Calculations on CoNiGe4 [P4/mmm] (spin-orbit: if heavy) with isotropic Eliashberg theory in r2SCAN yield an isotropic Migdal–Eliashberg critical temperature of 0.0 K.

Calculations on Zr6N5 [#12] with isotropic Eliashberg theory in r2SCAN yield an isotropic Migdal–Eliashberg critical temperature of 5.2 K.

With isotropic Eliashberg theory in r2SCAN, we obtain for NiAl2 [#225] an isotropic Migdal–Eliashberg critical temperature of 0.0 K.

With isotropic Eliashberg theory in r2SCAN, we obtain for BaCaAl8 [#123] (spin-orbit: if heavy) an isotropic Migdal–Eliashberg critical temperature of 0.1 K.